Computed values

compound & symmetry & case & functional & remark & result \\
\hline
iron platinum silicide (FePtSi$_{2}$) & P2$_{1}$, monoclinic & (001) facet, 4.7 Å film & HSE06 & doubtful: the step to a band edge, which was taken from another method's bands, may not hold here & VBM depth below vacuum 5.25 eV \\
GeSb$_{2}$SeTe$_{3}$ & - & neutral Ge vacancy defect (VGe) in a sheet, 28-atom cell & PBE & - & distance between the outermost atomic planes 11.04 Å; average outward displacement of the defect's nearest neighbors 0.058 Å; maximum host-atom displacement 0.264 Å \\
calcium chloride & - & (111) thin film, about 8 Å thick, with F for the outermost Cl & PBEsol & - & VBM depth below vacuum 6.27 eV \\
hafnium oxysulfide & P2$_{1}$3, cubic & neutral Hf vacancy defect (VHf), 24-atom cell & revPBE & doubtful & total spin magnetic moment of the cell 0.200 μB; largest on-site spin moment 0.050 μB \\